NaTlFeCl5 (C2/c)
functional: r2SCAN+U+rVV10 shifted to the HSE06 gap
index of refraction for c-polarized light (589 nm): 1.90
refractive index n at 589 nm for polarisation normal to (100): 1.91
n (E ∥ b, λ = 589 nm): 1.97